r2SCAN meta-GGA predicts that Ga2 Mn1 [#123] has a rms displacement at 298 K (Mn, c) of 0.062 Å, a rms displacement at 298 K (Mn, perpendicular to c) of 0.072 Å, a rms displacement at 298 K (Ga, c) of 0.073 Å and a rms displacement at 298 K (Ga, perpendicular to c) of 0.103 Å.

r2SCAN meta-GGA gives Cu2 O4 Zn1 [#141] a rms displacement at 298 K (Cu, c) of 0.090 Å, a rms displacement at 298 K (Cu, perpendicular to c) of 0.068 Å, a rms displacement at 298 K (Zn, c) of 0.090 Å, a rms displacement at 298 K (Zn, perpendicular to c) of 0.086 Å, a rms displacement at 298 K (O, c) of 0.106 Å and a rms displacement at 298 K (O, perpendicular to c) of 0.077 Å.

r2SCAN meta-GGA gives Hf1 Na2 O7 Si2 [#2] a rms displacement at 298 K (Si, a) of 0.065 Å, a rms displacement at 298 K (Si, b) of 0.067 Å, a rms displacement at 298 K (Si, c) of 0.068 Å, a rms displacement at 298 K (O, a) of 0.097 Å, a rms displacement at 298 K (O, b) of 0.092 Å and a rms displacement at 298 K (O, c) of 0.094 Å.

r2SCAN meta-GGA gives Cu2 Ge1 O3 [#9] a rms displacement at 298 K (O, a) of 0.117 Å, a rms displacement at 298 K (O, b) of 0.124 Å and a rms displacement at 298 K (O, c) of 0.107 Å.